Computed values

Formula & Case & Functional & Remark & Nuclear quadrupole coupling constant C_Q of ¹⁷O [MHz] & Asymmetry η_Q of the quadrupole coupling tensor \\
\hline
underdense amorphous InGaZnO4 of density 5.53 g/cm³ & O atom (bonded to 1 Ga and 2 Zn; 1.74 Å from the defect) at interstitial H (charge +1; as a hydroxyl; nearest metals Zn at 2.5 Å, In at 2.6 Å, Zn at 2.6 Å, Ga at 2.7 Å and Zn at 2.9 Å) & r2SCAN meta-GGA & such values missed their lab check; a learned potential made the glass; the structure isn't a minimum in HSE06; includes a lasting rearrangement of the glass & 3.56 & 0.30 \\